Calculated properties

1. CsNa₅As₂ [No. 71]: WC volume 32.7 Å³ per atom
2. Hf₅SSe₅Te₄ [No. 156]: vdW-DF-C09 density of states within about 0.4 eV of the Fermi level 0.239 states/eV per atom